Formula; Symmetry; Theory; Result
BaAg2CuF8; I-4; r2SCAN meta-GGA; "C11 115 GPa; C12 48.9 GPa; C13 44.0 GPa; C33 71.1 GPa; C44 6.8 GPa; C66 8.9 GPa"
BaFeP2O7; P21/c; r2SCAN+U; "C11 103 GPa; C12 48.3 GPa; C13 42.2 GPa; C22 144 GPa; C23 43.7 GPa; C33 87.6 GPa"
Sc4S3; Cmmm; r2SCAN meta-GGA; "C11 150 GPa; C12 48.7 GPa; C13 73.4 GPa; C22 199 GPa; C23 39.7 GPa; C33 163 GPa"
Ti3V2Si3; P63/mcm; r2SCAN meta-GGA; "C11 329 GPa; C12 137 GPa; C13 40.6 GPa; C33 358 GPa; C44 98.1 GPa"
Sr7Au5; C2/m; r2SCAN meta-GGA; "C44 9.7 GPa; C55 12.0 GPa; C66 18.3 GPa; C15 -2.3 GPa; C25 -0.1 GPa; C35 1.1 GPa"
Na2ZnB6O11; C2/c; r2SCAN meta-GGA; "C11 90.9 GPa; C12 55.3 GPa; C13 27.0 GPa; C22 93.8 GPa; C23 29.3 GPa; C33 164 GPa"
Ti4InSn; C2/m; r2SCAN meta-GGA; C46 -0.5 GPa
Sr2IrIn2; C2/m; r2SCAN meta-GGA; C46 3.0 GPa
Ta2V3Al; R-3m; r2SCAN meta-GGA; "C11 277 GPa; C12 165 GPa; C13 126 GPa; C33 349 GPa; C44 92.5 GPa; C14 7.3 GPa"
Y2Cr2Si2C; C2/m; r2SCAN meta-GGA; "C44 105 GPa; C55 81.2 GPa; C66 79.6 GPa; C15 20.5 GPa; C25 -0.4 GPa; C35 -9.4 GPa"
Sr2Mg6Si3; P-62m; r2SCAN meta-GGA; "C11 88.9 GPa; C12 29.2 GPa; C13 17.4 GPa; C33 102 GPa; C44 28.8 GPa"
HfFe6P4; P-6m2; r2SCAN meta-GGA; "C11 309 GPa; C12 70.7 GPa; C13 86.0 GPa; C33 322 GPa; C44 115 GPa"